Computed values

Formula  Space group  Theory  Average Re-site bond length (6 nearest neighbors) [Å]
Re$_2$MoS$_5$Se  Cm  r2SCAN+D3(BJ)  2.397